* Ce2SbTe (P4/mmm), (110) surface: r²SCAN+rVV10 surface energy 0.60 J m⁻²
* Co<sub>12</sub>Sc<sub>2</sub>P<sub>7</sub> (P-6): DFT-r2SCAN maximum local magnetic moment 1.19 Bohr magnetons, μ_0M_s 0.30 T, spin polarization ratio at the Fermi energy (absolute value) 23 %, energy advantage of parallel spin alignment over the best alternative arrangement 18 meV per magnetic atom
* Zn<sub>2</sub>As<sub>2</sub>O<sub>7</sub> (C2/c): r²SCAN+U, scaled to measurement r2SCAN+U-derived photon energy of Mn(II) emission 1.79 eV
* ZrIrZn (Cmcm): DFT-PBEsol bulk modulus K 178 GPa